ZrTi$_2$O$_6$ (#8); DFT (r2SCAN); single-crystal elastic constant C44: 50.1 GPa; single-crystal elastic constant C55: 93.5 GPa; single-crystal elastic constant C66: 40.9 GPa; single-crystal elastic constant C15: 13.4 GPa; single-crystal elastic constant C25: -18.2 GPa; single-crystal elastic constant C35: -34.1 GPa
YVSe$_2$S$_2$ (#2); r²SCAN+rVV10; single-crystal elastic constant C11: 61.7 GPa; single-crystal elastic constant C12: 11.8 GPa; single-crystal elastic constant C13: 9.7 GPa; single-crystal elastic constant C22: 45.9 GPa; single-crystal elastic constant C23: 8.6 GPa; single-crystal elastic constant C33: 30.6 GPa
Zr2AuC (Cmcm); DFT (r2SCAN); single-crystal elastic constant C44: 68.5 GPa; single-crystal elastic constant C55: 81.6 GPa; single-crystal elastic constant C66: 16.5 GPa
LaZn$_3$Ge (#63); DFT (r2SCAN); single-crystal elastic constant C11: 125 GPa; single-crystal elastic constant C12: 67.7 GPa; single-crystal elastic constant C13: 51.7 GPa; single-crystal elastic constant C22: 117 GPa; single-crystal elastic constant C23: 60.5 GPa; single-crystal elastic constant C33: 140 GPa
C$_{17}$H$_{16}$OS (#2); r²SCAN+rVV10; single-crystal elastic constant C11: 14.5 GPa; single-crystal elastic constant C12: 9.2 GPa; single-crystal elastic constant C13: 8.0 GPa; single-crystal elastic constant C22: 18.6 GPa; single-crystal elastic constant C23: 9.7 GPa; single-crystal elastic constant C33: 21.1 GPa
Mo$_2$GeB (#194); DFT (r2SCAN); single-crystal elastic constant C11: 321 GPa; single-crystal elastic constant C12: 134 GPa; single-crystal elastic constant C13: 200 GPa; single-crystal elastic constant C33: 297 GPa; single-crystal elastic constant C44: 197 GPa
Fe$_8$Al$_2$Si (#12); DFT (r2SCAN); single-crystal elastic constant C44: 55.7 GPa; single-crystal elastic constant C55: 43.3 GPa; single-crystal elastic constant C66: 71.0 GPa; single-crystal elastic constant C15: -43.1 GPa; single-crystal elastic constant C25: 35.7 GPa; single-crystal elastic constant C35: -11.1 GPa
Li$_5$ReN$_4$ (#59); DFT (r2SCAN); single-crystal elastic constant C44: 60.6 GPa; single-crystal elastic constant C55: 36.6 GPa; single-crystal elastic constant C66: 52.8 GPa
HfTi$_2$C$_2$ (#166); DFT (r2SCAN); single-crystal elastic constant C11: 400 GPa; single-crystal elastic constant C12: 79.3 GPa; single-crystal elastic constant C13: 55.4 GPa; single-crystal elastic constant C33: 299 GPa; single-crystal elastic constant C44: 7.5 GPa; single-crystal elastic constant C14: -30.0 GPa
FePd2 (I4/mmm); DFT (r2SCAN); single-crystal elastic constant C11: 276 GPa; single-crystal elastic constant C12: 106 GPa; single-crystal elastic constant C13: 149 GPa; single-crystal elastic constant C33: 237 GPa; single-crystal elastic constant C44: 86.2 GPa; single-crystal elastic constant C66: 35.0 GPa
SrInF$_5$ (#15); DFT (r2SCAN); single-crystal elastic constant C46: -9.7 GPa
Ca$_8$PdAu$_2$ (#12); DFT (r2SCAN); single-crystal elastic constant C44: 7.1 GPa; single-crystal elastic constant C55: 16.6 GPa; single-crystal elastic constant C66: 10.5 GPa; single-crystal elastic constant C15: -4.2 GPa; single-crystal elastic constant C25: 2.4 GPa; single-crystal elastic constant C35: 2.1 GPa